When the recoil ejection of SiF(NH2) from the surface of a-Si3N4 with NH2 and NH (reconstructed) + 3.4 HF nm⁻² (one run with SiF(NH2) recoiling as a unit at an initial 14.58 eV along the outward normal, bound to the surface by 2 Si–N bonds, its Si starting 2.02 Å below the uppermost atom, 1.16 nm² supercell at 0 K) is calculated with r2SCAN molecular dynamics (remark: a learned potential made the glass), the magnetic moment within the SiF(NH2)'s atomic spheres (at 8.08 fs) is 0.00 μB, the magnetic moment within the SiF(NH2)'s atomic spheres (at 16.67 fs) is 0.00 μB, the magnetic moment within the SiF(NH2)'s atomic spheres (at 29.27 fs) is 0.00 μB, the magnetic moment within the SiF(NH2)'s atomic spheres (at 47.19 fs) is 0.24 μB, the magnetic moment within the SiF(NH2)'s atomic spheres (at 81.17 fs) is 0.06 μB and the magnetic moment within the SiF(NH2)'s atomic spheres (at 119.64 fs) is 0.00 μB.